Simulation summary

formula & system & functional & remark & ⁷¹Ga NMR quadrupolar coupling parameter C_Q [MHz] \\
\hline
amorphous InGaZnO4 & Ga atom (bonded to 4 O; to 5 O without the defect; 2.16 Å from the defect) at an O vacancy holding one H (charge +1; as H on metal; the missing O was bonded to 1 In, 2 Ga and 1 Zn; nearest metals Zn at 2.0 Å, Ga at 2.2 Å, In at 2.3 Å, Zn at 3.3 Å and Ga at 3.4 Å) & LAK on r²SCAN geometries & such values missed their lab check; a learned potential made the glass; includes a lasting rearrangement of the glass & 22.0 \\